| Crystal | Symmetry | System | Method | Remark | Result |
|---|---|---|---|---|---|
| Mg3ZnO4 | P-43m | -0.5% biaxial strain in the (001) plane | LAK | - | theoretical E_gap 3.4 eV |
| monoclinic TiGe2O6 | C2 | - | DFT-PBEsol | doubtful | harmonic average of the effective mass of holes over crystal directions 3.963 m_0; isotropic Poisson ratio (VRH) 0.202 |